{"compound": "CrPd3Au", "space_group": "C2/c", "system": "(001) surface, 6.8 Å film", "method": "PBEsol", "remark": "not the ground state", "mean NN distance [angstrom]": 2.697, "film thickness measured between the outermost atomic centers [angstrom]": 4.691, "minimum distance between any two atoms [angstrom]": 2.661}